Compound & Symmetry & System & Functional & Remark & Result \\
\hline
MgZn2-type KNa2 & - & neutral Na self-interstitial, 36-atom simulation cell & GGA-PBEsol & - & DOS near E_F (about ±0.4 eV) 0.565 states/eV per atom \\
Mg8Pt2Bi3 & Cmmm & - & r2SCAN meta-GGA & - & DOS near E_F (about ±0.4 eV) 0.284 states/eV per atom \\
MnNiN2 & I-42d & Zn dopant on a Ni site, 1 in every 8 substituted & r2SCAN+rVV10 & - & DOS near E_F (about ±0.4 eV) 0.658 states/eV per atom \\
NbNi2Te2Se & P21/m & - & rVV10 & - & DOS near E_F (about ±0.4 eV) 0.635 states/eV per atom; Hill shear modulus 18.69 GPa; E_Hill 48.46 GPa; VRH Poisson's ratio 0.296 \\
CrRh8 & I4/mmm & neutral antisite Cr on the Rh sublattice (next to 2 Cr and 10 Rh), 27-atom simulation cell & DFT-LDA & - & DOS near E_F (about ±0.4 eV) 1.139 states/eV per atom; net magnetic moment of the simulation cell (spin only) 0.003 Bohr magnetons; largest single-site spin moment (m_max) 0.003 Bohr magnetons \\
Y3InO & P63/mmc & - & r2SCAN+D3(BJ)-ATM & - & DOS near E_F (about ±0.4 eV) 0.799 states/eV per atom \\
V7WMo4Pd4 & I4mm & - & GGA-PBEsol & doubtful: the average over energy may be far from the value at the Fermi level itself, and can even change the other way & DOS near E_F (about ±0.4 eV) 0.755 states/eV per atom \\
MgTi2O4 & I41/amd & Cu dopant on a Mg site, 1 in every 4 substituted & DFT-LDA & doubtful: the cells may differ in a second way, such as a distortion that only some of them made, so their differences needn't come from the stated change & DOS near E_F (about ±0.4 eV) 0.447 states/eV per atom \\
tetragonal YSi2 & - & Sr dopant on an Y site, 1 in every 10 substituted & HSE12s & - & DOS near E_F (about ±0.4 eV) 0.368 states/eV per atom \\
Pt3Cu5 & R-3m & Ga substituting for Pt, 1 in 12 & r2SCAN+SOC & - & DOS near E_F (about ±0.4 eV) 0.441 states/eV per atom \\
Rh3AuZn4 & Pmmm & Ag dopant on an Au site, 1 in every 4 substituted & GGA-PBEsol & - & DOS near E_F (about ±0.4 eV) 0.365 states/eV per atom \\
D022 TaPd3 & I4/mmm & Ir dopant on a Ta site, 1 in every 9 substituted & MS-PBEl & - & DOS near E_F (about ±0.4 eV) 0.448 states/eV per atom \\